Compound & Case & Method & Remark & Result \\
\hline
α-cristobalite SiO₂(101) with 4.9 Q³ silanols/nm² & C atom (in C2H6NSi; bonded to 2 H, N and Si) of the adsorbed product of the step O-SiH(NMe2)2* → O-SiH(NMeCH2)* + HNMe2 (earlier: SiH(NMe2)3 binds at O-H and loses NMe2 as HNMe2), adsorbed at an areal density of 0.61/nm² & HSE06 ΔSCF on r2SCAN+rVV10 geometries & its lab check passed, but had no case like this; the product may have lower forms & core-level C 1s binding energy (from the vacuum level of the adsorbate-free surface, calibrated to one measured line) 290.75 eV \\
decomposition of adsorbed CHCHCCHCH to adsorbed CHCHCCH and adsorbed CH on Co/Si-terminated CoSi₂(110) & - & r2SCAN+rVV10//rev-vdW-DF2 & the same calculation in rev-vdW-DF2 missed its lab check & activation barrier from the adsorbed reactant 1.93 eV \\
amorphous SiO₂ with one OH group to six Si, containing one interstitial Ru atom & q = +2 e, Fermi level in mid-gap, arithmetic mean over the global-minimum sites of the cells & DD-PBE0 on r2SCAN geometries & not checked against measurements; the glass is a bond-switching model & solution energy (against a free Ru atom) -1.75 eV \\
Al-doped m-HfO₂ (P21/c), 6.25 cat% Al, with 1.56% compensating O vacancies & fully relaxed, single Hf₃₀Al₂O₆₃ SQS & HSE06 hybrid DFT & not checked against measurements & computed band gap (counting any defect levels) 5.72 eV \\